According to HSE12, C substituting for Si (site 1 of 7) in Sn4Ge5Si7 [Cm] (1 in 14) has a DOS within ~0.4 eV of E$_{F}$ of 0.025 states/eV per atom. According to r2SCAN meta-GGA, a boron substitutional on carbon (site 2 of 3) in Sn$_{2}$Ge$_{7}$C$_{3}$ [Cm] (1/9 substitution) has a DOS within ~0.4 eV of E$_{F}$ of 0.078 states/eV per atom. At the TM level, F substituting for N in NbMoN2 [P63/mmc] (6.25% F) (remark: doubtful: the cells may differ in a second way, such as a distortion that only some of them made, so their differences needn't come from the stated change) shows a DOS within ~0.4 eV of E$_{F}$ of 0.303 states/eV per atom. At the rev-vdW-DF2 level, HfTi$_{4}$NbN$_{6}$ [P4mm] shows a DOS within ~0.4 eV of E$_{F}$ of 0.411 states/eV per atom. According to GAM, a titanium substitutional on zirconium in Zr$_{6}$C$_{2}$N [P$\bar{3}$1m] (1/18 substitution) (remark: doubtful: the cells may differ in a second way, such as a distortion that only some of them made, so their differences needn't come from the stated change) has a DOS within ~0.4 eV of E$_{F}$ of 0.750 states/eV per atom. At the WC level, VPd6In [P4/mmm] shows a DOS within ~0.4 eV of E$_{F}$ of 0.730 states/eV per atom, a near-E$_{F}$ spin polarization of 32.80 % and a largest single-site spin moment (m$_{max}$) of 0.650 Bohr magnetons. At the SOGGA level, a zirconium substitutional on lanthanum in La$_{2}$NiCuGe$_{2}$ [P$\bar{6}$m2] (1/8 substitution) shows a DOS within ~0.4 eV of E$_{F}$ of 0.730 states/eV per atom. According to HSE06 hybrid DFT, FeCo$_{2}$AlC [P2/m] has a DOS within ~0.4 eV of E$_{F}$ of 0.116 states/eV per atom, a near-E$_{F}$ spin polarization of 42.53 % and a largest single-site spin moment (m$_{max}$) of 2.600 Bohr magnetons.